| compound | symmetry | system | theory | magnetic moment [μB per atom] |
|---|---|---|---|---|
| Pt2Ni3 | I4/mmm | on the lattice of Pt2Ag3 | PBEsol | 0.63 |